Computed values

Compound  Space group  System  Method  Result
TiMoCN  #8  -  SCAN  calculated E<sub>g</sub> 0.00 eV
Li<sub>2</sub>NiCo<sub>3</sub>O<sub>8</sub>  #160  under 3 GPa pressure  MACE-MPA-0 (machine-learned potential)  atomic volume 9.3 Å³/atom
Y<sub>5</sub>InN<sub>6</sub>  #10  -  GGA-PBEsol  atomic volume 14.0 Å³/atom
NaTiNBr  #160  biaxially strained by +3% in the (0001) plane, cell otherwise fixed  GGA-PBEsol  net magnetic moment μ 0.25 Bohr magnetons per atom